Calculated properties

Cr2MnBiO8 (Cmmm, no. 65) by r²SCAN+U → J_s 0.18 T, Fermi-level spin polarization 100 %
Pt7BiSb2 (I4/mmm) by r2SCAN → 5d orbital population per Pt atom (occupied states) 9.1, DOS-weighted average of E − E_F over occupied Pt 5d states -3.40 eV, 6s orbital population per Bi atom (occupied states) 1.8, DOS-weighted average of E − E_F over occupied Bi 6s states -11.29 eV, 6p orbital population per Bi atom (occupied states) 3.0, DOS-weighted average of E − E_F over occupied Bi 6p states -5.23 eV
Hf2Cr3Si (R-3m) by r2SCAN → hafnium electric field gradient (V_zz) -10.1 ×10²¹ V/m², η_Q(Hf) 0.05, magnitude of the Hf quadrupole coupling constant 821 MHz, highest ν_NQR(Hf) 176 MHz, chromium electric field gradient (V_zz) 4.86 ×10²¹ V/m², η_Q(Cr) 0.52
PrTeCl (P4/nmm, no. 129) by r²SCAN+rVV10 shifted to the HSE06 gap → n(E ⊥ c) at 589 nm 3.20, n (E ∥ c, λ = 589 nm) 2.90